Simulation summary

## Mg1 O3 V1 in Cmcm, +2.4% isotropic strain within the (100) plane
DFT (PBEsol) results
maximum atom-resolved spin moment: 0.698 μB
total energy per atom referenced to zero strain: 12.44 meV atom⁻¹
average in-plane stress (tensile positive): 5.928 GPa